r2SCAN with semicore states run on InGaZnO4 in a low-density amorphous state at 5.53 g/cm³, O atom (bonded to 3 In and 1 Ga at 2.05 to 2.21 Å), defect-free, melt-quenched sample 2 (remark: such values missed their lab check; a learned potential made the glass) finished: ¹⁷O NMR quadrupolar coupling parameter C_Q = -1.99 MHz